| Compound | Symmetry | Case | Method | Remark | Result |
|---|---|---|---|---|---|
| Cd7ZnTe8 | P3m1 | - | PET-MAD-S 1.6 (machine-learned potential) | - | elastic constant C44 10.22 GPa; Poisson's ratio (Hill average) 0.355; longitudinal speed of sound in a polycrystal 3.118 km/s; transverse speed of sound in a polycrystal 1.479 km/s; elastic Debye temperature 152.4 K |
| Au2Se | P-3m1 | - | HSE03 | - | lowest optical phonon at the zone centre (negative if imaginary) 79.45 cm⁻¹ |
| cubic SrCaZnGa | F-43m | - | GGA-PBEsol | without LO-TO splitting | highest zone-center phonon 162 cm-1 |
| tetragonal NaAgS | P4/nmm | - | GGA-PBEsol | - | elastic constant C33 79.98 GPa; elastic constant C44 20.67 GPa; Poisson's ratio (Hill average) 0.298; longitudinal speed of sound in a polycrystal 4.078 km/s; transverse speed of sound in a polycrystal 2.187 km/s; elastic Debye temperature 271.6 K |
| ScFeO3 | R-3c | - | r2SCAN+SOC | - | magnetic moment 1.00 μB/atom |
| orthorhombic InAl2B2N5 | Imm2 | ε = +3% along [001], all other strain components zero | HSE | - | lowest optical phonon at the zone centre (negative if imaginary) 133.8 cm⁻¹ |
| AuInS2 | P-4m2 | - | PBEsol+D3(BJ) | - | formation energy -0.33 eV/atom |
| tetragonal ordered Ta0.375Nb0.625 | P4/mmm | - | r²SCAN | - | resistivity at 300 K 20.8 μΩ cm |